Simulation summary

r²SCAN gives a Mo$_7$Cr(21$\bar{3}$1) slab (No. 166) a surface energy γ of 3.24 J/m^2.

r²SCAN gives the (112) surface of Cu6Al5 (Cmmm) a surface energy γ of 1.09 J/m^2.

r²SCAN+rVV10 predicts that a BiAu$_3$(NO$_2$)$_4$(NO$_3$)$_{16}$(1$\bar{1}$1) slab (No. 2) has a surface energy γ of 0.25 J/m^2.

r²SCAN gives a Ta$_6$Nb$_3$Ru(113) slab (No. 11) a surface energy γ of 2.52 J/m^2.

r²SCAN+rVV10 gives a ScInSe$_3$(010) slab (No. 36) a surface energy γ of 0.14 J/m^2.

r²SCAN gives a B33 TiNi(110) slab (NSP calculation) a surface energy γ of 2.31 J/m^2.

r²SCAN+rVV10 gives the (0001) surface of La3N2 (P-3m1) a surface energy γ of 0.73 J/m^2.

r²SCAN predicts that an Y$_8$Si$_{11}$(11$\bar{2}$0) slab (No. 187) has a surface energy γ of 0.66 J/m^2.

r²SCAN predicts that a Zr$_3$Pt$_4$Sb$_4$(112) slab (No. 121) (remark: may be polar) has a surface energy γ of 1.52 J/m^2.

r²SCAN+rVV10 gives the (221) surface of Rb2Se2S (Cmc21) a surface energy γ of 0.28 J/m^2.

r²SCAN gives a hexagonal BaAl$_2$O$_4$(10$\bar{1}$2) slab (No. 173) a surface energy γ of 1.52 J/m^2.

r²SCAN gives a Rb$_{16}$Hg$_7$CrF$_{32}$(010) slab (No. 123) a surface energy γ of 0.23 J/m^2.

r²SCAN gives a Sc$_2$ZnN(150) slab (No. 63) a surface energy γ of 1.29 J/m^2.

r²SCAN+rVV10 gives the (021) surface of Cu3VTe2Se2 (Cmm2) (remark: may be polar) a surface energy γ of 0.73 J/m^2.

r²SCAN gives the (001) surface of Zr4CoAg (P4/mmm) a surface energy γ of 1.34 J/m^2.

r²SCAN predicts that a RaZrO$_3$(310) slab (No. 221) has a surface energy γ of 1.31 J/m^2.